Calculated properties

HSE06 run on fluorine atom replacing sulfur in a free-standing 1T-SnS2 monolayer (remark: depends on the cell's size; not checked against measurements) finished: formation energy when neutral (from F2 gas and α-S) = -1.71 eV
HSE06 run on Pd_Se defect in a free-standing 2H-MoSe2 monolayer (remark: a hybrid suits the metal reservoir poorly; a lower bound, as the guest's own compounds aren't counted; not checked against measurements) finished: formation energy when neutral (Mo-rich, with Pd from fcc Pd) = 1.13 eV, formation energy when neutral (Se-rich, with Pd from fcc Pd) = 2.29 eV
rev-vdW-DF2 run on an adatom of O on free-standing monolayer MoS2 (2H) under 4% biaxial tension (remark: not checked against measurements) finished: formation energy when neutral (from O2 gas) = -0.66 eV
rev-vdW-DF2 run on Mo on an outer site of N in free-standing monolayer MoSi2N4 (remark: not checked against measurements) finished: formation energy when neutral (from bcc Mo and N2 gas) = 7.49 eV
HSE06 run on intralayer interstitial S in free-standing monolayer ZrS2 (1T phase) (remark: the same atoms are lower as another defect; depends on the cell's size; not checked against measurements) finished: formation energy when neutral (from α-S) = 3.09 eV, formation energy when neutral (Zr-rich) = 5.74 eV, formation energy when neutral (S-rich) = 3.09 eV
HSE06 run on S-for-Se substitution in suspended single-layer SnSe with puckered (phosphorene-like) structure (remark: a lower bound, as the guest's own compounds aren't counted; not checked against measurements) finished: formation energy when neutral (Sn-rich, with S from α-S) = -0.79 eV, formation energy when neutral (Se-rich, with S from α-S) = -0.01 eV
r²SCAN+rVV10 run on extra Ti atom on the surface of free-standing puckered monolayer GeS (remark: the same atoms are lower as another defect; not checked against measurements) finished: formation energy when neutral (from hcp Ti) = 1.61 eV
r²SCAN+rVV10 run on hydrogen atom replacing selenium in a free-standing 1T-HfSe2 monolayer (remark: depends on the cell's size; not checked against measurements) finished: formation energy when neutral (from H2 gas and solid Se) = 2.46 eV
r²SCAN+rVV10 run on chlorine atom replacing selenium in a free-standing 1T-SnSe2 monolayer (remark: depends on the cell's size; not checked against measurements) finished: formation energy when neutral (from Cl2 gas and solid Se) = -0.88 eV
r²SCAN+rVV10 run on Cu_W defect in a free-standing 2H-WSe2 monolayer (remark: a lower bound, as the guest's own compounds aren't counted; not checked against measurements) finished: formation energy when neutral (W-rich, with Cu from fcc Cu) = 4.59 eV, formation energy when neutral (Se-rich, with Cu from fcc Cu) = 2.96 eV
HSE06 run on cobalt adatom on free-standing monolayer hexagonal BN (remark: a hybrid suits the metal reservoir poorly; not checked against measurements) finished: formation energy when neutral (from hcp Co) = 3.27 eV
HSE06 run on F on S's site in free-standing monolayer 1T-HfS2 (remark: depends on the cell's size; a lower bound, as the guest's own compounds aren't counted; not checked against measurements) finished: formation energy when neutral (Hf-rich, with F from F2 gas) = -4.32 eV, formation energy when neutral (S-rich, with F from F2 gas) = -1.66 eV